Computed values

formula	symmetry	case	method	(4+/3+) defect level above the top of the valence band [eV]	(4+/3+) defect level below the bottom of the conduction band [eV]
SnTi2O6	P-31m	interstitial titanium (Ti_i)	HSE	3.34	0.13